1. trimolybdenum silicide [Pm-3n], off-center O on the Si site: RPBE (remark: not checked against measurements) relative formation energy of O (most stable site = 0) under extreme Mo-rich conditions, at which a native defect forms at no energy cost 0.00 eV, relative formation energy of O (most stable site = 0) under extreme Si-rich conditions, at which a native defect forms at no energy cost 2.76 eV, formation energy relative to the most stable O site, at the midpoint of the chemical potential range 1.03 eV
2. rhodium monosilicide [Pnma], off-center O on the Rh site: RPBE (remark: not checked against measurements) relative formation energy of O (most stable site = 0) under extreme Rh-rich conditions, at which a native defect forms at no energy cost 1.90 eV, relative formation energy of O (most stable site = 0) under extreme Si-rich conditions, at which a native defect forms at no energy cost 0.00 eV, formation energy relative to the most stable O site, at the midpoint of the chemical potential range 0.00 eV